## α-cristobalite SiO2(101) with 4.9 single silanols per nm², C atom (bonded to 3 H and C; one of 6 alike) of intact adsorbed Al(iBu)3, coverage 0.61 per nm²
r2SCAN ΔSCF on r2SCAN+rVV10 geometries results
remark: its lab check passed, but had no case like this
C 1s XPS binding energy referred to the vacuum level of the surface before adsorption and calibrated to a single measured peak: 289.52 eV

## clean Mo(110), C atom (in C2H6N; bonded to 3 H and N; one of 2 alike) of the adsorbed product of the step Hf(NMe2)4 → Hf(NMe2)3* + NMe2*, adsorbate coverage of 0.89 per nm²
PBEsol ΔSCF on r2SCAN+rVV10 geometries results
remark: its lab check passed, but had no case like this; the product may have lower forms
C 1s core-level binding energy (CLBE, Fermi-level reference, aligned to one measured peak): 285.35 eV

## hydroxyl-covered (0001) face of alpha-Al$_2$O$_3$ bearing 15.3 bridged OH groups per square nanometre, C atom (in C2H6AlO3; bonded to 3 H and Al) of the adsorbed product of the step O-AlMe2* + O3 → O-AlMe(OOOMe)* (earlier: AlMe3 monomer binds at O-H and loses Me as CH4), adsorbate coverage of 0.73 per nm²
r2SCAN ΔSCF on r2SCAN+rVV10 geometries results
remark: its lab check passed, but had no case like this; the product may have lower forms
C 1s XPS binding energy referred to the vacuum level of the surface before adsorption and calibrated to a single measured peak: 287.17 eV

## adsorbate-free Si(100) with buckled Si-Si dimers in a p(2×2) arrangement, C atom (in C4H10Ga; bonded to 2 H, C and Ga; one of 2 alike) of reacted GaEt3 (split into C4H10Ga (on Si) and C2H5 (on Si)), adsorbate coverage of 0.85 per nm²
PBEsol ΔSCF on r2SCAN+rVV10 geometries results
remark: its lab check passed, but had no case like this; other products may be lower
C 1s XPS binding energy referred to the vacuum level of the surface before adsorption and calibrated to a single measured peak: 288.81 eV